Computed values

α-quartz silica (space group P3221, No. 154), shear strain of +6.75% between the [1-100] and [0001] directions; PET-OMAD-S (machine-learned potential); lowest optical phonon at the zone centre (negative if imaginary): 111.1 cm⁻¹